Compound & Symmetry & System & Method & Remark & Result \\
\hline
InGaSb2 & P3m1 & - & sX-LDA & - & atomic volume 31 Å³/atom \\
Ba$_{2}$SrCaO$_{4}$ & P2/m & - & revTPSS & doubtful: it includes the strain energy of another functional's geometry & ΔE$_{f}$ -2.7 eV atom⁻¹ \\
SrMgS$_{2}$O$_{8}$ & R-3 & - & LDA & doubtful: it includes the strain energy of another functional's geometry & ΔE$_{f}$ -2.5 eV atom⁻¹ \\
TiW2CN2 & P3m1 & - & GGA-PBEsol & - & B$_{0}$ 349 GPa \\
B$_{3}$P$_{2}$Sb & Imm2 & under uniaxial strain of +3.6% in the [100] direction & GGA-PBEsol & - & longest B–X distance (X = first-shell neighbor) 2.218 Å; mean transverse normal strain -0.475 % \\
In$_{4}$GaSb$_{5}$ & Imm2 & (001) biaxial strain, ε = +2.4% & GGA-PBEsol & - & energy relative to the unstrained structure 6.803 meV atom⁻¹; mean biaxial stress (tension positive) 1.351 GPa \\
In$_{2}$GaAlSe$_{4}$ & C2 & - & evGW0@r2SCAN & - & calculated energy gap 2.2 eV \\
L12 Pt$_{3}$In & - & under uniaxial strain of +1.2% in the [001] direction & PET-OMat-S (machine-learned potential) & without LO-TO splitting & maximum zone-center phonon frequency (no LO-TO splitting) 175 cm⁻¹ \\